Calculated properties

| Crystal | Space group | System | Method | Result |
|---|---|---|---|---|
| Pd3ZnO7 | R-3, No. 148 | - | DFT-r2SCAN | bulk modulus 103 GPa |
| AgKS | Cmcm, No. 63 | - | DFT-HSE06 | computed band gap 2.6 eV |
| NbIrRbO6 | Cm, No. 8 | (010) surface | DFT-r2SCAN | ionization potential 6.8 eV |
| Ni2CaSrH6 | P4/mmm, No. 123 | - | DFT-r2SCAN | density 4.56 g/cm³; energy above competing phases 18 meV/atom; cohesive energy 3.20 eV/atom; states at Fermi level 0.17 per eV per atom |
| Ga2SrO4 | Pnma, No. 62 | - | DFT-r2SCAN | net magnetic moment 0.0 μB per atom |
| Ta4Cu2O11 | C2/c, No. 15 | - | Boltzmann equation in r2SCAN+U | share of the lattice thermal conductivity that is tunnelling between modes at 300 K by the Boltzmann equation in r2SCAN+U 48.00 %; ratio of the best direction's lattice thermal conductivity to the worst's at 300 K by the Boltzmann equation in r2SCAN+U 1.64; lattice thermal conductivity in its worst direction at 300 K by the Boltzmann equation in r2SCAN+U 1.23 W/(m K); mean width of the phonons, as a share of their frequency, in r2SCAN+U at 300 K 7.0 %; mean lattice thermal conductivity in r2SCAN+U at 300 K 1.51 W/(m K) |
| NbTa2Y3O12 | C2/c, No. 15 | - | DFT-r2SCAN | electronic permittivity 4.35; lowest optical vibration at Γ 55 cm⁻¹; highest vibration at Γ, with the longitudinal shift 833 cm⁻¹; lowest polar vibration 148 cm⁻¹; static birefringence 1.81 |
| sodalite-type Mg4P6N12S | - | - | r2SCAN, Reuss's bound at 300 K | Reuss bulk modulus at 300 K by r2SCAN 149.0 GPa |
| Pt7Fe3 | C2/m, No. 12 | - | DFT-r2SCAN | formation energy -0.3 eV per atom |
| ZnCd2MgO4 | Imma, No. 74 | - | Boltzmann equation in r2SCAN | share of the lattice thermal conductivity that is tunnelling between modes at 300 K by the Boltzmann equation in r2SCAN 13.38 %; ratio of the best direction's lattice thermal conductivity to the worst's at 300 K by the Boltzmann equation in r2SCAN 1.11; lattice thermal conductivity in its worst direction at 300 K by the Boltzmann equation in r2SCAN 4.76 W/(m K); mean width of the phonons, as a share of their frequency, at 300 K by the Boltzmann equation in r2SCAN 4.94 %; mean lattice thermal conductivity at 300 K by the Boltzmann equation in r2SCAN 5.01 W/(m K) |
| Sn5CuCo4Nb3Zr2 | I-4m2, No. 119 | temperature: 300 | Boltzmann equation in PET-MAD, on a structure that the potential relaxed and DFT didn't | share of the lattice thermal conductivity that is tunnelling between modes at 300 K by the Boltzmann equation in a learned potential 2.49 %; share of the heat-carrying phonons' scattering that is by four-phonon collisions at 300 K by the Boltzmann equation in a learned potential 3.5 %; free path beyond which half of the heat is carried at 300 K by the Boltzmann equation in a learned potential 37.3 nm; lattice thermal conductivity along a at 300 K by the Boltzmann equation in a learned potential 14.36 W/(m K); lattice thermal conductivity along b at 300 K by the Boltzmann equation in a learned potential 14.36 W/(m K); lattice thermal conductivity along c at 300 K by the Boltzmann equation in a learned potential 6.91 W/(m K) |
| Cs3RbPb2Si2 | P-42c | - | Boltzmann equation in r2SCAN | share of the lattice thermal conductivity that is tunnelling between modes at 300 K by the Boltzmann equation in r2SCAN 63.07 %; ratio of the best direction's lattice thermal conductivity to the worst's at 300 K by the Boltzmann equation in r2SCAN 1.08; lattice thermal conductivity in its worst direction at 300 K by the Boltzmann equation in r2SCAN 0.15 W/(m K); mean width of the phonons, as a share of their frequency, at 300 K by the Boltzmann equation in r2SCAN 7.83 %; mean lattice thermal conductivity in r2SCAN at 300 K 0.16 W/(m K) |
| MnLiNaTe2 | P3m1, No. 156 | - | r2SCAN+rVV10 | shear modulus 15 GPa; Young's modulus 39 GPa |
| Ga4In6Te25 | I-4, No. 82 | - | DFT-HSE06 | computed least direct gap 1.53 eV; computed band gap with spin-orbit coupling 1.46 eV |
| NbSe2I2 | C2/m, No. 12 | - | r2SCAN+rVV10 | volume 30 Å³ per atom |
| Ru2ZnO4 | Fd-3m, No. 227 | - | DFT-r2SCAN | largest atomic moment 0.71 μB; magnetisation 0.30 T; size of the spin polarisation at Fermi level 100 %; lead of parallel spins over the best other order 27 meV per magnetic atom |